| Crystal | Symmetry | Case | Theory | Valence band maximum below the vacuum level [eV] |
|---|---|---|---|---|
| Rb$_{2}$SiO$_{3}$ | Cmce, no. 64 | (010)-oriented surface | DFT (r2SCAN) | 3.5 |
| perovskite CaHfO$_{3}$ | - | (001)-oriented surface | DFT (r2SCAN) | 6.1 |